Calculated properties

DFT-r2SCAN run on monoclinic LaScNiS₃ (010) (space group P2₁/m), 3.7 Å thick film finished: electron affinity = 3.09 eV
HSEsol run on orthorhombic KCuO₂ (100) (space group Cmcm), 11.2 Å thick film finished: electron affinity = 2.81 eV
DFT-HSE06 run on orthorhombic Cs₂RbMnO₄ (100) (space group Imm2), 9.4 Å thick film finished: electron affinity = 1.67 eV
HSEsol run on beta-UCdO₄ (010), 3.5 Å thick film finished: electron affinity = 3.86 eV
DFT-PBEsol run on Ga2SSeTe (space group Cc), (010) surface, 6.9 Å film finished: electron affinity = 4.52 eV
DFT-r2SCAN run on orthorhombic BeGeN₂ (100) (space group Pna2₁), 5.1 Å thick film finished: electron affinity = 3.31 eV
DFT-HSE06 run on EuCoO₃ perovskite (100), 10.6 Å thick film (remark: doubtful) finished: electron affinity = 4.75 eV
DFT-r2SCAN run on SrMg2P2O8 (space group P-3), (10-11) surface, 7.8 Å film finished: electron affinity = 1.66 eV
N12-SX run on FrPbCO3F (space group P-6m2), (11-20) surface, 8.1 Å film finished: electron affinity = 1.51 eV
r2SCAN+rVV10 run on Nb2Mo3S7Se3 (space group Cm), sheet, 1 layer (remark: doubtful) finished: electron affinity = 5.88 eV
r2SCAN+rVV10 run on orthorhombic CdNiF₄ (010) (space group Cmmm), 10.4 Å thick film finished: electron affinity = 4.92 eV
DFT-PBEsol run on cubic Sr₂NF (001) (space group Fd3̄m), 10.6 Å thick film finished: electron affinity = 1.54 eV
DFT-r2SCAN run on orthorhombic Al₂PAs (100) (space group Pca2₁), 13.6 Å thick film finished: electron affinity = 4.08 eV
HSE06+D3 run on monoclinic SiTe (space group C2), 2D sheet, 2L finished: electron affinity = 3.48 eV
DFT (LDA) run on rhombohedral Mg₂SeTe (112̄0) (space group R3̄m), 10.0 Å thick film finished: electron affinity = 4.29 eV
r2SCAN+rVV10 run on cubic Cs₂NaCrF₆ (110) (space group Fm3̄m), 9.2 Å thick film finished: electron affinity = 2.37 eV
DFT-r2SCAN run on trigonal NaRhS₂ (112̄0) (space group P3̄m1), 9.0 Å thick film finished: electron affinity = 4.37 eV
DFT (LDA) run on LiAlO2 (space group I41/amd), (110) surface, 9.6 Å film finished: electron affinity = 2.29 eV
DFT-HSE06 run on InBiSe2 (space group R3m), (11-20) surface, 8.4 Å film finished: electron affinity = 3.23 eV
MS1 run on monoclinic Na₄GaI₅ (100) (space group C2/m), 13.1 Å thick film finished: electron affinity = 1.90 eV
TASK run on orthorhombic CsVO₃ (010) (space group Pbcm), 18.2 Å thick film finished: electron affinity = 2.53 eV
DFT-PBEsol run on NaGaO2 (space group I-42d), (110) surface, 5.5 Å film finished: electron affinity = 3.17 eV
DFT-r2SCAN run on orthorhombic Pb₂CdSe₂Te (010) (space group Immm), 9.1 Å thick film finished: electron affinity = 3.83 eV
HISS run on BaCuBi (space group P-6m2), (11-20) surface, 11.6 Å film finished: electron affinity = 2.97 eV
DFT-r2SCAN run on monoclinic Ag₂Sn₃Se₈ (110) (space group C2/m), 13.0 Å thick film finished: electron affinity = 4.60 eV
DFT (LDA) run on half-Heusler LiMgN (110), 5.3 Å thick film finished: electron affinity = 3.38 eV
r2SCAN+SOC run on CuSiAsS (space group R3m), (11-20) surface, 9.4 Å film finished: electron affinity = 4.81 eV
DFT-HSE06 run on tetragonal Cs₂PdHgCl₆ (100) (space group I4/mmm), 7.4 Å thick film finished: electron affinity = 3.68 eV
vdW-DF-C09 run on orthorhombic HgZnTe₂ (100) (space group Pna2₁), 7.7 Å thick film finished: electron affinity = 3.90 eV
r2SCAN+D3(BJ) run on Zr2TiGeO8 (space group Cmmm), (100) surface, 9.9 Å film finished: electron affinity = 6.33 eV
vdW-DF3-opt2 run on tetragonal GaAl₄N₅ (110) (space group I4/m), 13.7 Å thick film finished: electron affinity = 2.93 eV
rVV10 run on orthorhombic HRhS₂ (space group Pmn2₁), 2D sheet, 3L finished: electron affinity = 5.10 eV